Computed values

At the DFT (r2SCAN) level, CaPdPtGe2 [I-4m2, tetragonal] shows a C11 of 152 GPa, a C12 of 52.2 GPa, a C13 of 85.6 GPa, a C33 of 157 GPa, a C44 of 36.2 GPa and a C66 of 6.5 GPa. According to r2SCAN+rVV10, Bi5Se5S2 [C2/m, monoclinic] has a ρλ along the worst axis of 128 ×10⁻¹⁶ Ω m². At the r2SCAN shifted to the HSE06 gap+SOC level, Na6PoO5 [I4mm, tetragonal] shows a long-wavelength refractive index of 1.94, an optical permittivity ε_opt of 3.78, a refractive index n (λ = 589 nm) of 2.09, an optical birefringence (λ → ∞) of 0.009, a Δn(589 nm) of 0.046 and a direct absorption onset at α = 1 μm⁻¹ of 2.70 eV. At the r2SCAN+U level, Cs2RbMnF6 [I4/m, tetragonal] shows an effective mass of conduction electrons within the a–b plane of 3.3 m0.